Calculated properties

Compound & Case & Theory & Remark & Result \\
\hline
As in place of one Rh atom 4.0 Å below the Rh(110) surface & - & rev-vdW-DF2 & - & z(As) − z(top atoms of clean surface) -3.94 Å; off-site relaxation distance of arsenic 0.01 Å; d_min(As–Rh) 2.66 Å; QTAIM charge of As 0.23 e; Δr_max (host atoms) 0.03 Å \\
one As atom filling a single Nb vacancy 3.3 Å beneath the Si-terminated (10-12) facet of NbSi2 & - & rev-vdW-DF2 & metastable, as a structure with a displaced host atom lies lower & z(As) − z(top atoms of clean surface) -3.16 Å; off-site relaxation distance of arsenic 0.72 Å; d_min(As–Si) 2.49 Å; d_min(As–Nb) 2.80 Å; QTAIM charge of As -0.57 e; Δr_max (host atoms) 0.36 Å \\
Si-terminated NiSi2(111) surface with one Si atom at 3.0 Å depth replaced by As & - & rev-vdW-DF2 & - & z(As) − z(top atoms of clean surface) -3.00 Å; off-site relaxation distance of arsenic 0.04 Å; d_min(As–Ni) 2.40 Å; d_min(As–Si) 2.78 Å; QTAIM charge of As -0.04 e; Δr_max (host atoms) 0.12 Å \\
one As atom filling a single Al vacancy 2.5 Å beneath the Al/Sc-terminated (111) facet of Al3Sc & - & rev-vdW-DF2 & - & z(As) − z(top atoms of clean surface) -2.55 Å; off-site relaxation distance of arsenic 0.06 Å; d_min(As–Sc) 2.71 Å; d_min(As–Al) 2.90 Å; QTAIM charge of As -1.38 e; Δr_max (host atoms) 0.19 Å \\
single arsenic solute atom on a substitutional site 4.6 Å below the (111) surface of platinum & - & rev-vdW-DF2 & - & z(As) − z(top atoms of clean surface) -4.36 Å; off-site relaxation distance of arsenic 0.22 Å; d_min(As–Pt) 2.63 Å; QTAIM charge of As 0.57 e; Δr_max (host atoms) 0.04 Å \\
As in place of one Co atom 0.9 Å below the Co/Si-terminated CoSi(100) surface & As relaxes off the site & rev-vdW-DF2 & - & z(As) − z(top atoms of clean surface) 1.03 Å; off-site relaxation distance of arsenic 1.91 Å; d_min(As–Si) 2.43 Å; d_min(As–Co) 2.54 Å; QTAIM charge of As -0.24 e; Δr_max (host atoms) 0.22 Å \\
one As atom filling a single Mo vacancy 1.5 Å beneath the Si-terminated (110) facet of Mo3Si & As relaxes off the site & rev-vdW-DF2 & - & z(As) − z(top atoms of clean surface) -0.32 Å; off-site relaxation distance of arsenic 1.21 Å; d_min(As–Si) 2.43 Å; d_min(As–Mo) 2.59 Å; QTAIM charge of As -0.65 e; Δr_max (host atoms) 0.23 Å \\
As in place of one Si atom 4.4 Å below the Si-terminated C54-TiSi2(111) surface & axes a < b < c & rev-vdW-DF2 & the clean surface is partly reconstructed & z(As) − z(top atoms of clean surface) -4.37 Å; off-site relaxation distance of arsenic 0.03 Å; d_min(As–Ti) 2.54 Å; d_min(As–Si) 2.54 Å; QTAIM charge of As -0.85 e; Δr_max (host atoms) 0.12 Å \\